{"formula": "gas-phase dissociation SnH3Et → SnH2Et + H", "xc": "ωB97M-V//ωB97X-D3(BJ)", "remark": "not checked against measurements", "bond dissociation energy at 0 K [eV]": 3.21}
{"formula": "unimolecular decomposition of CHI(g) to CH(g) and I(g)", "xc": "B2GP-PLYP-D3(BJ)//ωB97X-D3(BJ)", "remark": "not checked against measurements; a ground state's spin is unsure", "bond dissociation energy at 0 K [eV]": 2.61}
{"formula": "gas-phase dissociation HfCpH3 → HfH3 + Cp", "xc": "ωB97M-V//ωB97X-D3(BJ)", "remark": "not checked against measurements", "bond dissociation energy at 0 K [eV]": 4.99}
{"formula": "unimolecular decomposition of CO2(g) to CO(g) and O(g)", "xc": "r2SCAN-D4//ωB97X-D3(BJ)", "remark": "not checked against measurements", "bond dissociation energy at 0 K [eV]": 5.85}
{"formula": "unimolecular decomposition of RuI(CO)3(g) to Ru(CO)3(g) and I(g)", "xc": "PBE0-D3(BJ)//ωB97X-D3(BJ)", "remark": "not checked against measurements", "bond dissociation energy at 0 K [eV]": 2.57}
{"formula": "unimolecular decomposition of HCO(g) to CH(g) and O(g)", "xc": "r2SCAN-D4//ωB97X-D3(BJ)", "remark": "not checked against measurements", "bond dissociation energy at 0 K [eV]": 8.52}
{"formula": "gas-phase dissociation BMe(OMe)2 → B(OMe)2 + CH3", "xc": "r2SCAN-D4//ωB97X-D3(BJ)", "remark": "not checked against measurements", "bond dissociation energy at 0 K [eV]": 4.17}
{"formula": "unimolecular decomposition of SnCl2(OH)2(g) to SnCl(OH)2(g) and Cl(g)", "xc": "CCSD(T)//ωB97X-D3(BJ)", "remark": "not checked against measurements", "bond dissociation energy at 0 K [eV]": 3.71}
{"formula": "unimolecular decomposition of GaH3(PH3)(g) to GaH2(PH3)(g) and H(g)", "xc": "CCSD(T)//ωB97X-D3(BJ)", "remark": "not checked against measurements", "bond dissociation energy at 0 K [eV]": 3.45}
{"formula": "loss of CO from RuF(CO)2 to give RuF(CO) in the gas phase", "xc": "B2GP-PLYP-D3(BJ)//ωB97X-D3(BJ)", "remark": "not checked against measurements", "bond dissociation energy at 0 K [eV]": 2.45}
{"formula": "unimolecular decomposition of IrOCl2(g) to IrOCl(g) and Cl(g)", "xc": "ωB97M-V//ωB97X-D3(BJ)", "remark": "not checked against measurements", "bond dissociation energy at 0 K [eV]": 2.98}
{"formula": "loss of CO from IrI(CO)2 to give IrI(CO) in the gas phase", "xc": "r2SCAN-D4//ωB97X-D3(BJ)", "remark": "not checked against measurements; includes a large, rough spin-orbit shift; a ground state's spin is unsure", "bond dissociation energy at 0 K [eV]": 2.85}